First-principles data

rev-vdW-DF2 run on AlH(CH3)2 adsorbed on Al/Ni-terminated NiAl(110) precovered with 22.4 Ni per nm², 0.94 nm² cell (remark: the surface itself rearranges; the program warned about an electronic state; the layer rearranges into a higher form than its reference, and a lower one may exist; an adsorbed state may be short-lived; it may split as it lands) finished: shortest Al–Ni bond length between adsorbate and surface = 2.44 Å, shortest C–Ni bond length between adsorbate and surface = 2.00 Å, shortest H–Ni bond length between adsorbate and surface = 1.56 Å, maximum Al–C bond distance in the adsorbate = 2.23 Å, d(Al–H) in the adsorbate = 1.83 Å